O_N (next to 3 Ta and 3 Ti) in trigonal Ti3TaAl2N2 [P3m1] (substituted fraction x = 1/8) was studied in r²SCAN+D3(BJ), where its density of states within about 0.4 eV of the Fermi level equals 0.427 states/eV per atom.
Within r²SCAN, Sn_Ti (site 2 of 2) in rhombohedral Ti4MnSe8 [R-3m] (substituted fraction x = 1/16) (remark: doubtful) is found to have a substitution energy of 2.80 eV.
the (100) tetragonal MgCo2B2 surface [I4/mmm] (film 6.9 angstroms in thickness) was studied in HSE06, where its density of states within about 0.2 eV of the Fermi level equals 0.141 states/eV per atom.
Within HSE06, the (100) orthorhombic LaCo2Ga5 surface [Immm] (film 4.0 angstroms in thickness) (remark: doubtful: it includes the strain energy of another functional's geometry) is found to have a surface energy of 1.36 J/m².
Within PBEsol, Mn substituting for Fe in K3NaFe2O8 [P-3m1] (1 in 4) is found to have a calculated gap between filled and empty levels of 0.000 eV.
Within PBEsol, a 2D sheet of Pt2SSe3 (remark: doubtful) is found to have an ionization energy of 5.95 eV.
The (11-20) surface of Ga5N2P2Sb [R3m] (7.3 Å film) was studied in PET-MAD-S 1.6 (machine-learned potential), where its surface energy equals 0.33 J/m².
Within TM, Rh7Ga [Fm-3m] is found to have a density of states within about 0.4 eV of the Fermi level of 1.043 states/eV per atom.
monoclinic BaScAuSe3 [P2_1/m] was studied in HSE06, where its calculated band gap equals 1.00 eV.
Within PET-OMat-S (machine-learned potential), the (10-10) surface of GaAl5 [P-3m1] (7.4 Å film) is found to have a surface energy of 0.80 J/m².
Within PET-OMAD-S (machine-learned potential), hexagonal W5Mo2C7 [P-6m2] is found to have a formation energy of -0.23 eV per atom.
Within MVS, tetragonal CoRhNi4Si6 [I4/mmm] is found to have a reflectance at 589 nm of 49.50 %, a refractive index at 589 nm of 2.702, an extinction coefficient at 589 nm of 2.775, a refractive index at 193 nm of 3.359 and an extinction coefficient at 193 nm of 2.006.
Ge_Al (site 3 of 3) in monoclinic In4GaAl3Sb8 [Cm] (x_Ge = 16.7%) was studied in r²SCAN, where its lattice constant a equals 14.91 Å, its lattice constant b equals 4.518 Å, its lattice constant c equals 15.60 Å, its mean distance from the doped site to its 4 nearest neighbours equals 2.731 Å and its change in volume per atom equals 0.763 %.
Within rVV10, Br_S (site 3 of 4) in triclinic TaReS4 [P-1] (substituted fraction x = 1/24) is found to have a substitution energy of 0.06 eV.
the (010) tetragonal Cs2AgCl7 surface [I4/mmm] (film 7.6 angstroms in thickness) was studied in r²SCAN, where its ionization energy equals 7.22 eV.
Measurements on undoped GeSe2 (amorphous) find an optical gap of 2.1 eV (298 K). Within PBEsol, Mn_Ge in tetragonal GeSe2 [I-42d] (substituted fraction x = 1/16) (remark: doubtful) is found to have a calculated widest gap near the Fermi level of 0.445 eV.